First-principles data

## BaPd₃Bi₂ (C2/m, monoclinic)
r2SCAN results
mean atomic volume: 24 Å³ per atom

## Zr₇N₈ (P-1, triclinic)
r2SCAN results
mean atomic volume: 13 Å³ per atom